DFT results

| Formula | Symmetry | System | Method | Result |
|---|---|---|---|---|
| LiLa2AuO2Se2 | P-4m2, no. 115 | Mg substituting for Li (Mg_Li), 1/4 substitution | PBEsol | lattice constant a 4.090 Å; lattice constant c 9.065 Å; mean distance from the doped site to its 8 nearest neighbours 2.799 Å; change in volume per atom 1.846 % |
| chalcopyrite-type ZnSiP2 | - | Rh substituting for Zn (Rh_Zn), 1/8 substitution | r²SCAN | lattice constant a 5.390 Å; lattice constant c 10.37 Å; mean distance from the doped site to its 4 nearest neighbours 2.285 Å; change in volume per atom -0.504 % |